DFT results

With transition-state theory on r2SCAN+rVV10, we obtain for the reaction Ru(CO)3(dmbd·H)* + H2 → Ru(CO)2(dmbd·H)(H2)* + CO on amorphous WO3 with 4.1 OH per nm² (a model of tungsten's native oxide), carrying the product of O-H* + Ru(dmbd)(CO)3 → O-Ru(CO)3(dmbd·H)* (1.46 nm² supercell, gas pressure 10 Pa) (remark: not checked against measurements; one patch of a glass that a learned potential made; the ligand could probably leave far faster unaided; the saddle may be that of another motion; with estimated vibrations) a Arrhenius activation energy of the reaction from the adsorbed state (250 °C) of 1.42 eV, a log10 of the prefactor of the reaction from the adsorbed state in s⁻¹ (250 °C) of 14.5, a log10 of the rate constant of the reaction from the adsorbed state in s⁻¹ (250 °C) of 0.8, a log10 of the reverse rate constant in s⁻¹ (250 °C) of 8.8 and a log10 of the reaction probability per collision (250 °C) of -12.2. Calculations on the reaction Ru(EtCp)2 → C14H17Ru* + H* (by C-H scission; Ru(EtCp)2 = bis(ethylcyclopentadienyl)ruthenium) at a full inhibitor layer of phenol (bound by phenol → C6H5O* + ½ H2; 2.5 per nm²) on bare ruthenium(0001) (1.57 nm² supercell, gas pressure 10 Pa) with transition-state theory on optB88-vdW//r2SCAN+rVV10 (remark: not checked against measurements; the inhibitors move aside, over an unknown barrier; with estimated vibrations) yield a Arrhenius activation energy of the reaction from the adsorbed state (250 °C) of 2.06 eV, a log10 of the rate constant of the reaction from the adsorbed state in s⁻¹ (250 °C) of -7.0, a log10 of the reverse rate constant in s⁻¹ (250 °C) of 7.0 and a log10 of the reaction probability per collision (250 °C) of -15.6. With transition-state theory on ωB97M-V//r2SCAN+rVV10, we obtain for the reaction O-H* + Mo(MeCp)(CO)2(NO) → O-Mo(CO)2(NO)* + MeCpH (Mo(MeCp)(CO)2(NO) = dicarbonyl(methylcyclopentadienyl)(nitrosyl)molybdenum) at a full inhibitor layer of bis(dimethylamino)dimethylsilane (bound by SiMe2(NMe2)2 + H* → SiC4H12N* + C2H7N; 2.1 per nm²), less one molecule per cell, on amorphous SiO2 surface with an OH density of 4.1 nm⁻² (1.45 nm² supercell, gas pressure 10 Pa) (remark: not checked against measurements; a higher saddle may lie on the way; an unconfirmed saddle; one patch of a glass that a learned potential made; the reference layer relaxed to a lower form; the slab has a lower form; with estimated vibrations) a Arrhenius activation energy of the reaction from the adsorbed state (250 °C) of 1.87 eV, a log10 of the rate constant of the reaction from the adsorbed state in s⁻¹ (250 °C) of -6.1, a log10 of the reverse rate constant in s⁻¹ (250 °C) of 3.3 and a log10 of the reaction probability per collision (250 °C) of -16.6. Calculations on the reaction Hf(NMe2)4 → C8H23HfN4* + H* (by C-H scission; Hf(NMe2)4 = tetrakis(dimethylamido)hafnium) at a full inhibitor layer of aniline (bound by aniline → C6H6N* + ½ H2; 3.7 per nm²), less one molecule per cell, on bare Cu(110) (1.08 nm² cell, gas at 10 Pa) with transition-state theory on rev-vdW-DF2//r2SCAN+rVV10 (remark: not checked against measurements; with estimated vibrations) yield a Arrhenius activation energy of the reaction from the adsorbed state (250 °C) of 0.59 eV, a log10 of the rate constant of the reaction from the adsorbed state in s⁻¹ (250 °C) of 7.4, a log10 of the reverse rate constant in s⁻¹ (250 °C) of 12.4 and a log10 of the reaction probability per collision (250 °C) of -5.2. With transition-state theory on ωB97M-V//r2SCAN+rVV10, we obtain for the reaction C8H11O3Si* + H2O → C8H12O3Si + OH* at a full inhibitor layer of trimethoxy(phenyl)silane (bound by SiPh(OMe)3 + H* → SiC8H11O2* + CH4O; 2.5 per nm²) on amorphous HfO2 surface with an OH density of 6.7 nm⁻² (1.19 nm² supercell, gas pressure 10 Pa) (remark: r2SCAN+rVV10 missed its lab check on layers' densities and losses; a higher saddle may lie on the way; an unconfirmed saddle; one patch of a glass that a learned potential made; with estimated vibrations) a Arrhenius activation energy of the reaction from the adsorbed state (250 °C) of 1.24 eV, a log10 of the rate constant of the reaction from the adsorbed state in s⁻¹ (250 °C) of 3.4 and a log10 of the reaction probability per collision (250 °C) of -8.4. With transition-state theory on rev-vdW-DF2//r2SCAN+rVV10, we obtain for the reaction [C4H9S]* + Hf(NMe2)4 → NMe2* + [C4H9S]Hf(NMe2)3 (Hf(NMe2)4 = tetrakis(dimethylamido)hafnium) at a full inhibitor layer of butanethiol (bound by BuSH + NH2* → C4H9S* + NH3; 3.4 per nm²) on 2×1 reconstruction of Si(100) with one NH2 and one H coadsorbed on each dimer and NH2 at the same end of every dimer in a row (1.18 nm² supercell, gas pressure 10 Pa) (remark: not checked against measurements; with estimated vibrations) a Arrhenius activation energy of the reaction from the adsorbed state (250 °C) of 2.27 eV, a log10 of the rate constant of the reaction from the adsorbed state in s⁻¹ (250 °C) of -12.0, a log10 of the reverse rate constant in s⁻¹ (250 °C) of -11.5 and a log10 of the reaction probability per collision (250 °C) of -26.4. Calculations on the reaction MoCl5 → MoCl4* + Cl* at a full inhibitor layer of phenylphosphonic acid (bound by PhPO3H2 → PC6H6O3* + ½ H2; 4.5 per nm²) on bare TiN(100) slab (1.78 nm² supercell, gas pressure 10 Pa) with transition-state theory on r2SCAN+rVV10 (remark: not checked against measurements; each molecule is taken to wait as the bound ion; from a constrained structure, not a true saddle; the adsorbed precursor is ionized, so this holds only at about one per cell; the top may be a constrained point on the way into the layer; with estimated vibrations) yield a Arrhenius activation energy of the reaction from the adsorbed state (400 °C) of 1.44 eV, a log10 of the prefactor of the reaction from the adsorbed state in s⁻¹ (400 °C) of 11.2, a log10 of the rate constant of the reaction from the adsorbed state in s⁻¹ (400 °C) of 0.4 and a log10 of the forward rate per site in s⁻¹, ignoring the reverse reaction (400 °C) of 0.3. Calculations on the reaction Mo(NtBu)2(NMe2)2 → Mo(NtBu)(NMe2)2* + NtBu* (Mo(NtBu)2(NMe2)2 = bis(tert-butylimido)bis(dimethylamido)molybdenum) on bare Co(0001) (1.47 nm² cell, gas at 10 Pa) with transition-state theory on optB88-vdW//r2SCAN+rVV10 (remark: r2SCAN+rVV10 missed its lab check on sticking probabilities; a higher saddle may lie on the way) yield a Arrhenius activation energy of the reaction from the adsorbed state (250 °C) of 0.09 eV, a log10 of the rate constant of the reaction from the adsorbed state in s⁻¹ (250 °C) of 11.2, a log10 of the reverse rate constant in s⁻¹ (250 °C) of -0.7 and a log10 of the reaction probability per collision (250 °C) of 0.0.